Calculated properties

## trigonal ordered In₆.₅Ga₁.₅Sb₁₁ [P3m1, no. 156]
r²SCAN+rVV10 results
computed energy gap: 0.00 eV

## trigonal Li₃NdAs₂ [P-3m1, no. 164]
HSE06 results
remark: 4f levels left out
computed energy gap: 0.52 eV

## tetragonal NiSnSi₂As₄ [I-42m, no. 121]
HSE06+D3 results
computed energy gap: 0.00 eV

## orthorhombic SiBCP [Pmn2₁, no. 31]
r²SCAN+rVV10 results
computed energy gap: 0.82 eV

## Co5Ga4Te2 [R-3m]
r²SCAN results
computed energy gap: 0.00 eV

## hexagonal Ho₂Ac(OH)₉ [P6₃/m, no. 176]
HSE06 results
remark: 4f levels left out
computed energy gap: 5.29 eV

## rhombohedral Be₁₂CON₆ [R-3, no. 148]
HSE06 results
computed energy gap: 5.31 eV

## monoclinic Hg₈Cd₇PdO₁₆ [P2₁/c, no. 14], ISPIN = 1
HSE06 results
computed energy gap: 1.56 eV

## orthorhombic Ba₃CaU₄Pt₈ [Cmm2, no. 35]
r²SCAN results
computed energy gap: 0.00 eV

## cubic LiGa₂Al₃O₈ [P4₃32, no. 212]
HSE06 results
computed energy gap: 5.91 eV

## tetragonal CaPd₉Hg₂ [I4/mmm, no. 139]
r²SCAN results
computed energy gap: 0.00 eV

## tetragonal Li₃₁MnO₈SCl₁₅ [P4mm, no. 99]
HSE06 results
computed energy gap: 4.50 eV

## tetragonal Si₃P₄ [I-42m, no. 121]
HSE06 results
computed energy gap: 1.07 eV

## CaTeO4 [P2/c]
DD-RSH-CAM with spin-orbit coupling results
computed energy gap: 5.65 eV

## monoclinic Sr₃Cu₃Mn₂O₄Se₃ [Pm, no. 6]
HSE06 results
computed energy gap: 0.00 eV

## GaCrS3 [P3c1]
HSE06 results
computed energy gap: 2.42 eV

## monoclinic Ag₇V₈O₂₄ [C2, no. 5]
r²SCAN results
computed energy gap: 0.00 eV

## tetragonal Zn₁₆PbSn₈Si₇P₃₂ [P-4, no. 81]
r²SCANh results
computed energy gap: 2.01 eV

## trigonal TlPa₃O₈ [P-3m1, no. 164]
HSE06 results
computed energy gap: 3.40 eV

## hexagonal K₂TaNbTe₄ [P-6m2, no. 187]
r²SCAN+rVV10 results
computed energy gap: 0.64 eV

## monoclinic Ag₁₂V₁₂BrF₇₁ [Pm, no. 6]
HSE06 results
computed energy gap: 1.63 eV

## brownmillerite-type Ca₂MnAlO₅
r²SCAN+U results
computed energy gap: 0.00 eV

## RbNaGe2O5 [P21/c]
r²SCANh results
computed energy gap: 4.72 eV

## Ca15OsO16 [Cmcm]
HSE06 results
computed energy gap: 3.36 eV